Calculated properties

PBE run on Ba3Ge2(100) surface [P4_32_12, no. 96], 12.5 Å thick finished: E_vac − EF = 2.45 eV
PBE run on PdNi(11-20) surface [P-6m2, no. 187], 6.8 Å thick finished: E_vac − EF = 4.58 eV
PBE run on LiC6 [P6/mmm], (10-10) surface, 3.7 Å film finished: E_vac − EF = 6.19 eV
PBE run on Hf4AuCu(100) surface [C2/m, no. 12], 5.7 Å thick finished: E_vac − EF = 3.84 eV